Simulation summary

compound & case & functional & remark & result \\
\hline
Ti on Hf's site in a stack of monoclinic HfO2(010) between TiN(001) electrodes with 7.5 more O per nm² & 2.9 Å from the electrode's outer plane at interface 1, at a site bonded to 7 O, 9.4×10¹³ per cm² & PBEsol & one site in one model & number of electrons transferred from the defect to the electrode (Bader) -0.01; net atomic charge of Ti from Bader analysis 2.21 e \\
N interstitial in a stack of amorphous HfO2 between two TaN(001) electrodes & at interface 1, 2.1 Å away from the last atomic plane of the electrode, 8.0×10¹³ cm⁻² & r2SCAN & one site in one model & number of electrons transferred from the defect to the electrode (Bader) -1.00; length of the shortest bond formed by the N atom, with Ta 2.1 Å; net atomic charge of N from Bader analysis -1.75 e \\
interstitial N in a stack of monoclinic HfO2(010) between W(110) electrodes with 5.6 more O per nm² & 1.7 Å from the electrode's outer plane at interface 1, 9.4×10¹³ per cm² & r2SCAN & one site in one model; the defect moves or rebonds away from this site & number of electrons transferred from the defect to the electrode (Bader) -1.29; length of the shortest bond formed by the N atom, with W 1.97 Å; net atomic charge of N from Bader analysis -1.55 e \\
molybdenum-electrode stack, Mo(110)/a-Al2O3/Mo(110), with one oxygen vacancy & in a-Al2O3, 7.3 Å from the outermost atomic plane of the electrode at interface 2, coordinated by 3 Al, 8.9×10¹³ cm⁻² & LAK & one site in one model; unstable Bader basins & number of electrons transferred from the defect to the electrode (Bader) -0.03 \\